Simulation summary

Formula; System; Method; Remark; C_Q (e²qQ/h) of ¹⁷O [MHz]; Electric field gradient asymmetry parameter
InGaZnO₄ in the amorphous phase; O atom (bonded to 2 In and 1 Zn at 1.98 to 2.14 Å), non-defective cell, melt-quench realization 1; r2SCAN; "such values missed their lab check; a learned potential made the glass"; 3.68; 0.76